Compound & Symmetry & System & Functional & Remark & Arrhenius activation energy of the a-axis net-transport diffusion coefficient (not the tracer one) of Re at 300 °C [eV] & lg D of Re parallel to a at 100 °C, mass-transport diffusivity rather than tracer diffusivity, D in cm² s⁻¹ & lg D of Re parallel to a at 300 °C, mass-transport diffusivity rather than tracer diffusivity, D in cm² s⁻¹ & lg D of Re parallel to a at 400 °C, mass-transport diffusivity rather than tracer diffusivity, D in cm² s⁻¹ & pre-exponential factor of the net-transport (not tracer) diffusion coefficient of Re along a [cm²/s] & a-axis diffusion activation volume of Re for net transport, not tracer diffusion [atomic volumes] \\
\hline
Al6Re & Cmcm & 0.2 at.% excess Re & r2SCAN + transition-state theory with r2SCAN vibrations & this method missed its lab check on diffusion in compounds; a lower path may exist & 2.32 & -34.0 & -23.1 & -20.0 & 0.002 & -0.26 \\